Crystal, Case, Theory, Remark, Result
reaction Co(acac)* → Co* + acac* on Co/Si-terminated CoSi2(110), acac: acetylacetonate, harmonic transition-state theory on optB88-vdW//rev-vdW-DF2, "the same calculation in rev-vdW-DF2 missed its lab check on barriers; the barrier may be too low, as DFT didn't follow the whole path", "log10 of the forward rate constant in s⁻¹ at 200 °C 6.0; log10 of the forward rate constant in s⁻¹ at 300 °C 7.1; log10 of the forward rate constant in s⁻¹ at 400 °C 7.9; common logarithm of the rate constant of the back reaction in s⁻¹ per site, at 300 °C and unit coverages 1.0"
a-SiO2 with 4.1 surface OH sites per nm², "band of the Hf-N stretch of N bonded to two C and Hf (mixed with the rock of CH3 bonded to N; symmetric N-C stretch of CH3 bonded to N; the higher in wavenumber of 2 such; one mode per cell) at the reacting site before the step O-H* + O-Hf(C5H5)(NMe2)2* → (O)2Hf(C5H5)(NMe2)* + HNMe2 (earlier: HfCp(NMe2)3 binds at O-H and loses NMe2 as HNMe2), supercell cross-section 1.5 nm²", rev-vdW-DF2, "one small patch, and a learned potential made the glass", bond length averaged over the stretching bonds 2.015 angstrom